First-principles data

When a substitutional ruthenium impurity at the aluminum site in Al3InP4 [P-43m, No. 215] (an ordered alloy) is calculated with DD-RSH-CAM, the distance from the Ru atom to its nearest neighbour, P (charge -2) is 2.38 Å and the displacement of the Ru atom from the lattice site (charge -2) is 0.01 Å.